We ran r2SCANh on Sr2FeAlO6 [Fm-3m] and found that its theoretical VBM–CBM gap is 0.93 eV.